| crystal | system | method | Hirshfeld spin population per carbonyl ligand | Hirshfeld spin population on the nitrosyl ligand |
|---|---|---|---|---|
| gaseous WCp(CO)2(NO)⁻ | doublet, anion of: dicarbonyl(cyclopentadienyl)(nitrosyl)tungsten | ωB97X-D3(BJ) | 0.07 | 0.86 |